With HISS, we obtain for PbSnMg2PAs3 in P1 a computed smallest direct gap of 1.343 eV.